[mBEEF] SnZnCdSe₄ (I-4): formation enthalpy = -0.5 eV per atom
[DFT-PBEsol] Al₂RbCsS₄ (C2), -1% axial strain in the [010] direction: strain energy per atom = 0.174 meV per atom, uniaxial normal stress (compression negative) = -0.194 GPa
[SevenNet-0 (machine-learned potential)] Li2Ga2SeS3 (C2): mean atomic volume = 21 Å3/atom
[vdW-DF2] Cu₃SrSi₂ (P6/mmm): computed Eg = 0.0 eV
[r2SCAN+D3(BJ)] 3R-MoS₂ (R3m), +1.5% axial strain in the [11-20] direction: softest optical mode frequency at q = 0 (negative if unstable) = 286.5 cm-1
[DFT-r2SCAN] ZnMg₃NaPAs₂ (Pmm2): mean atomic volume = 23 Å3/atom
[r2SCAN+D3(BJ)] Bi₂SSeTe (P2₁/m): crystallographic density Dx = 7.132 g/cm3, mean nearest-neighbour (NN) spacing = 2.842 Å, a-axis lattice constant = 7.227 Å, b lattice parameter = 4.180 Å, lattice parameter c = 10.48 Å, cell angle beta (conventional cell) = 105.1 degrees
[HSE12s] TiPt3In2 (P4/mmm): computed Eg = 0.0 eV